Computed values

According to r2SCAN+U, F$_6$KW (#71) has a magnetic polarization J of 0.062 T.
At the r2SCAN meta-GGA level, NiRhPtGa (I-4m2) shows a magnetic polarization J of 0.32 T and a spin polarisation P(E$_F$) of -53 %.